{"compound": "Ca5Sn3H", "space_group": "I4/mcm", "method": "r2SCAN", "remark": "metallic, and in good metals electrons carry most of the heat", "bulk over shear modulus": 1.54, "longitudinal sound speed [km/s]": 4.46, "transverse sound speed [km/s]": 2.63, "mean sound speed [km/s]": 2.92, "Debye temperature [K]": 287, "minimum lattice thermal conductivity [W/(m K)]": 0.59}
{"compound": "TiMn4Ga", "space_group": "C2/m", "method": "r2SCAN", "remark": "metallic, and in good metals electrons carry most of the heat", "bulk over shear modulus": 1.44, "longitudinal sound speed [km/s]": 5.13, "transverse sound speed [km/s]": 3.08, "mean sound speed [km/s]": 3.41, "Debye temperature [K]": 415, "minimum lattice thermal conductivity [W/(m K)]": 1.1}
{"compound": "KPdHfF7", "space_group": "Pnna", "method": "r2SCAN", "bulk over shear modulus": 1.78, "longitudinal sound speed [km/s]": 3.82, "transverse sound speed [km/s]": 2.17, "mean sound speed [km/s]": 2.41, "Debye temperature [K]": 295, "minimum lattice thermal conductivity [W/(m K)]": 0.77}
{"compound": "MgNi3P2", "space_group": "C2/m", "method": "r2SCAN", "remark": "metallic, and in good metals electrons carry most of the heat", "bulk over shear modulus": 2.46, "longitudinal sound speed [km/s]": 6.49, "transverse sound speed [km/s]": 3.33, "mean sound speed [km/s]": 3.73, "Debye temperature [K]": 480, "minimum lattice thermal conductivity [W/(m K)]": 1.4}
{"compound": "Zr2V2C3", "space_group": "C2/m", "method": "r2SCAN", "remark": "metallic, and in good metals electrons carry most of the heat", "bulk over shear modulus": 1.76, "longitudinal sound speed [km/s]": 7.76, "transverse sound speed [km/s]": 4.41, "mean sound speed [km/s]": 4.91, "Debye temperature [K]": 631, "minimum lattice thermal conductivity [W/(m K)]": 1.7}
{"compound": "La5Ga", "space_group": "C2/m", "method": "r2SCAN", "remark": "metallic, and in good metals electrons carry most of the heat", "bulk over shear modulus": 1.89, "longitudinal sound speed [km/s]": 2.78, "transverse sound speed [km/s]": 1.55, "mean sound speed [km/s]": 1.73, "Debye temperature [K]": 158, "minimum lattice thermal conductivity [W/(m K)]": 0.31}
{"compound": "YSc2Cu4Si4", "space_group": "Immm", "method": "r2SCAN", "remark": "metallic, and in good metals electrons carry most of the heat", "bulk over shear modulus": 1.40, "longitudinal sound speed [km/s]": 6.73, "transverse sound speed [km/s]": 4.07, "mean sound speed [km/s]": 4.50, "Debye temperature [K]": 538, "minimum lattice thermal conductivity [W/(m K)]": 1.3}
{"compound": "MnZr(BO3)2", "space_group": "R-3", "method": "r²SCAN+U", "bulk over shear modulus": 2.19, "longitudinal sound speed [km/s]": 7.49, "transverse sound speed [km/s]": 3.99, "mean sound speed [km/s]": 4.46, "Debye temperature [K]": 608, "minimum lattice thermal conductivity [W/(m K)]": 1.8}
{"compound": "Ca3LaTi4O12", "space_group": "Pm", "method": "r²SCAN+U", "remark": "metallic, and in good metals electrons carry most of the heat", "bulk over shear modulus": 1.93, "longitudinal sound speed [km/s]": 8.27, "transverse sound speed [km/s]": 4.58, "mean sound speed [km/s]": 5.10, "Debye temperature [K]": 672, "minimum lattice thermal conductivity [W/(m K)]": 1.9}
{"compound": "Sr3MgIn2", "space_group": "P4/mmm", "method": "r2SCAN", "remark": "metallic, and in good metals electrons carry most of the heat", "bulk over shear modulus": 1.60, "longitudinal sound speed [km/s]": 3.45, "transverse sound speed [km/s]": 2.02, "mean sound speed [km/s]": 2.24, "Debye temperature [K]": 204, "minimum lattice thermal conductivity [W/(m K)]": 0.39}
{"compound": "BaAg6O4", "space_group": "Pnna", "method": "r2SCAN", "bulk over shear modulus": 4.80, "longitudinal sound speed [km/s]": 3.22, "transverse sound speed [km/s]": 1.30, "mean sound speed [km/s]": 1.47, "Debye temperature [K]": 169, "minimum lattice thermal conductivity [W/(m K)]": 0.48}
{"compound": "indium β-alumina (InAl11O17)", "method": "r2SCAN", "bulk over shear modulus": 2.01, "longitudinal sound speed [km/s]": 8.79, "transverse sound speed [km/s]": 4.80, "mean sound speed [km/s]": 5.36, "Debye temperature [K]": 724, "minimum lattice thermal conductivity [W/(m K)]": 2.1}